Computed values

With ωB97X-D3(BJ), we obtain for the transition state of the gas-phase oxidative addition CuCp + SiH2Cl2 → Cu(SiH2Cl)CpCl (singlet PES) a length of the breaking Si–Cl bond of 2.30 angstrom, a Mayer bond order of the breaking Si–Cl bond of 0.61, a bond-forming Cu···Si distance of 2.37 angstrom, a Cu–Si Mayer bond order (forming bond) of 0.47, a bond-forming Cu···Cl distance of 2.14 angstrom and a Cu–Cl Mayer bond order (forming bond) of 0.68.

Calculations on an O atom (bonded to C, and to Pd of the surface; accepting an H bond from O) of intact adsorbed hexafluoroacetylacetone (enol) on pristine Pd(111) (at a coverage of 0.95/nm²) with PBEsol ΔSCF on r2SCAN+rVV10 geometries (remark: not checked against measurements) yield a core-level O 1s binding-energy shift (relative to O bonded to C in gaseous Hhfac, after adding the adsorbate-free surface's work function) of -3.14 eV.

Calculations on B_i in amorphous Ru₇₂B₂₈ (geometry-optimized from the largest cavities, site average) with r²SCAN (remark: a learned potential made the glass) yield a Q_B(B) at the TS of the lowest-E_a hop of 0.11 e, a QTAIM atomic volume of B at the saddle point of the hop with the smallest migration barrier of 6.4 Å³, a magnetic moment of B at the saddle point of the lowest-barrier hop of 0 μ_B and a B nearest-neighbor distance in the transition state of the easiest hop of 1.91 angstrom.

Calculations on a C atom (in C5H4; bonded to H and 2 C, and to 2 Mo of the surface; one of 2 alike) of the adsorbed product of the step C5H5* → C5H4* + H* (earlier: Cp is adsorbed alone) on bare Mo(110) (coverage 0.89 per nm²) with RPBE ΔSCF on r2SCAN+rVV10 geometries (remark: not checked against measurements; the product may have lower forms) yield a core-level C 1s binding-energy shift (relative to C bonded to H and 2 C in gaseous CpH, C-C 1.35 to 1.46 Å, after adding the adsorbate-free surface's work function) of -1.15 eV.

Calculations on an H atom (of a hydroxyl; nearest O at 1.023 and 1.45 Å; its O has Ga at 1.88 Å (which has 4 O), Zn at 2.15 Å (5 O), In at 2.32 Å (6 O)) at interstitial H (charge +1; as a hydroxyl; nearest metals In at 2.5 Å, Ga at 2.6 Å, Zn at 2.6 Å, In at 2.6 Å and In at 2.7 Å) in a-In–Ga–Zn–O with cation ratio In:Ga:Zn = 3:1:1 with HSE06 on r2SCAN geometries (remark: such values missed their lab check, which had only other elements; a learned potential made the glass) yield an electric quadrupole coupling constant C_Q of the ²H nucleus of 0.141 MHz and an EFG asymmetry parameter η of 0.05.

With GGA-PBEsol, we obtain for N,F-codoped monoclinic HfO₂ (P21/c) with N on 3.12% and F on 3.12% of anion sites (no applied stress or strain, modeled with a Hf₃₂O₆₀N₂F₂ cell) (remark: not checked against measurements) a relative energy with respect to the ferroelectric Pca2_1 phase of -67.2 meV per formula unit.

With r2SCAN ΔSCF on r2SCAN+rVV10 geometries, we obtain for a Cl atom (bonded to Si, and to Ga of the surface) of intact adsorbed SiMe3Cl on bare (010) β-Ga₂O₃ (at a coverage of 0.73/nm²) (remark: its lab check passed, but had no case like this; the surface is metastable, as it has a lower form; at best metastable, as a reacted form is lower) a Cl 2p3/2 core-level binding energy (CLBE, from the surface's pre-adsorption vacuum level, aligned to one measured peak) of 206.31 eV.

With optB88-vdW//rev-vdW-DF2, we obtain for the elementary step (CH₃)₂NNH₂* → N(CH₃)₂* + NH₂* over Ru(0001) in the presence of 9.8 preadsorbed NH species per nm² (surface cell area 1.02 nm²) (remark: the same calculation in rev-vdW-DF2 missed its lab check on clean surfaces' barriers; the layer rearranges into a higher form than its reference, and a lower one may exist) an activation energy (E_a) relative to the adsorbed reactant state of 0.69 eV.

With binary-encounter-Bethe (BEB) theory on G0W0 levels//ωB97X-D3(BJ), we obtain for gaseous iPr-amd (name: the neutral radical of the N,N'-diisopropylacetamidinato ligand) (remark: not checked against measurements) a position of the maximum in the electron ionisation cross-section of 74 eV.

With r2SCAN + a Boltzmann size-effect model, we obtain for WPt2 (Immm) ((101) top surface, current in that plane and perpendicular to [010], single crystal with fully diffuse surfaces) (remark: not checked against measurements; its bulk resistivity comes from a calculation that missed its lab check) a ρ_film (5 nm, 295 K) of 60.7 uOhm cm, a ρ_film (10 nm, 295 K) of 47.5 uOhm cm and a ρ_film (20 nm, 295 K) of 40.9 uOhm cm.

With HSE, we obtain for a substitutional Pt dopant in Ge (at the measured lattice, charge -1, spin 1/2, about Cs symmetry, nucleus: Pt with 4 Ge at 2.37 to 2.39 Å, part of the defect and with the most spin) (remark: transition-metal guests' couplings missed their lab check; sensitive to the k-mesh; rough, as it's sensitive to the k-mesh; the orbital term is left out, and may be large) an anisotropic ¹⁹⁵Pt hyperfine coupling constant b (A∥ = a + 2b) of 218 MHz.

Calculations on an ordered monolayer of the carboxylic acid C12H24O3 (R-COOH → RCOO* + H*, R = 11-hydroxyundecyl, H* on a surface anion) on bare rutile TiO2(110) (5.23 molecules per nm², 2 per cell) with r2SCAN+rVV10 on rev-vdW-DF2 geometries (remark: not checked against measurements; sensitive to the slab's thickness; not every molecule is bonded to the surface; protons moved, so the layer isn't quite the equation's product) yield a ΔE_rxn per molecule (vs uncoated surface + gas, negative if favourable) of -2.48 eV.

With r²SCAN, we obtain for an O atom (bonded to 1 Ga and 2 Zn; 2.10 Å from the defect) at an O vacancy with one H 3.6 Å away (charge -1; as H on metal; the missing O was bonded to 2 Ga and 1 Zn; the metals nearest to the vacant site are Ga at 1.5 Å, Ga at 1.6 Å, Zn at 2.1 Å, Ga at 3.2 Å and Ga at 3.2 Å) in amorphous Ga-Zn oxide (Ga:Zn = 2:1) (remark: not checked against measurements; a learned potential made the glass; metals trap two of the electrons; includes a lasting rearrangement of the glass; without the cell's charged background, about 0.2 eV higher per unit of positive charge; with the core hole its sign may differ) an initial-state chemical shift of the O 1s binding energy from its mean in the defect-free film of -1.12 eV and a change in the atom's initial-state O 1s binding energy on introducing the defect of 0.26 eV.

Calculations on Ca on Al's site next to Ge on Al's site in wurtzite AlN (P63mc) (charge -1, spin 1/2, about C1 symmetry, nucleus: Al with 4 N at 1.81 to 1.92 Å, 3.28 Å from the atom with the most spin) with PBEsol on HSE06 geometries (remark: this charge is never the stable one) yield a ²⁷Al quadrupolar coupling constant of -4.75 MHz and a Voronoi spin population of the atom of 0.012 electrons.

With r²SCAN, we obtain for interstitial H in amorphous In2O3 (in cells of 150 atoms) (structure 3, 150 atoms per cell, E_F = E_C, μ = ½E(H₂)) (remark: a learned potential made the glass; not checked against measurements) a formation energy at the most stable site in charge state +1 of -1.77 eV and a defect formation energy at the lowest-energy site (q = -1, only the hydride counted for q = -1) of 1.57 eV.

With transition-state theory on r2SCAN+rVV10, we obtain for the reaction W(CO)6 → W(CO)5* + CO* (dissociative adsorption) on bare Au(111) (1.16 nm² cell) (remark: this method missed its lab check on barriers; a barrierless path may exist) a log rate (base 10, s⁻¹ per free site) with the gas at 1 Torr as the initial state, at 100 °C of -2.1, a log rate (base 10, s⁻¹ per free site) with the gas at 1 Torr as the initial state, at 200 °C of -1.6, a log rate (base 10, s⁻¹ per free site) with the gas at 1 Torr as the initial state, at 300 °C of -1.2, a log rate (base 10, s⁻¹ per free site) with the gas at 1 Torr as the initial state, at 400 °C of -1.0, a log10 k (s⁻¹) for barrier crossing from the adsorbed state, 100 °C of 3.6 and a log10 k (s⁻¹) for barrier crossing from the adsorbed state, 200 °C of 5.3.